Calculated properties

* Ca4BaTe5 in R-3m, missing Te atom (V_Te): r2SCAN+rVV10, against HSE06's band edges position of the defect's donor level below E_CBM 0.17 eV, depth of the deepest CTL from the closest band edge 1.00 eV
* monoclinic yttrium borate, interstitial H atom (H_i): r2SCAN, against HSE06's band edges position of the defect's donor level below E_CBM 3.06 eV, acceptor energy level EA measured from the top of the valence band 4.13 eV, depth of the deepest CTL from the closest band edge 3.06 eV, defect formation energy of the +1 hydrogen interstitial at the valence band edge with respect to gaseous H2 -1.82 eV
* In7AsP6 in Cmc21, interstitial H: r2SCAN+rVV10, against HSE06's band edges position of the defect's donor level below E_CBM 0.24 eV, acceptor energy level EA measured from the top of the valence band 1.03 eV, depth of the deepest CTL from the closest band edge 0.24 eV, formation energy of interstitial H⁺ with the Fermi level at the valence band maximum 1.00 eV
* Zn3Te2Se in I-4m2, interstitial H atom (H_i): r2SCAN, against HSE06's band edges position of the defect's donor level below E_CBM 0.88 eV, acceptor energy level EA measured from the top of the valence band 1.17 eV, depth of the deepest CTL from the closest band edge 0.88 eV, formation energy of interstitial H⁺ with the Fermi level at the valence band maximum 0.96 eV
* Ag2ZnSiO4 in Pc, N on O's site: r2SCAN, against HSE06's band edges position of the defect's donor level below E_CBM 1.42 eV, depth of the deepest CTL from the closest band edge 0.81 eV, dopant acceptor ionisation energy from the valence-band edge 1.90 eV
* BeCN2 in Pna21, interstitial H: r2SCAN, against HSE06's band edges position of the defect's donor level below E_CBM 3.14 eV, acceptor energy level EA measured from the top of the valence band 3.77 eV, depth of the deepest CTL from the closest band edge 3.14 eV, defect formation energy of the +1 hydrogen interstitial at the valence band edge with respect to gaseous H2 0.62 eV
* lutetium pyrosilicate in P4_12_12, interstitial Cu atom (Cu_i): r2SCAN, against HSE06's band edges position of the defect's donor level below E_CBM 1.49 eV, acceptor energy level EA measured from the top of the valence band 5.54 eV, depth of the deepest CTL from the closest band edge 2.21 eV
* GeNb2O6 in Cc, N substituting for O (N_O): r2SCAN, against HSE06's band edges position of the defect's donor level below E_CBM 1.95 eV, acceptor energy level EA measured from the top of the valence band 0.93 eV, deepest-level depth for N 0.93 eV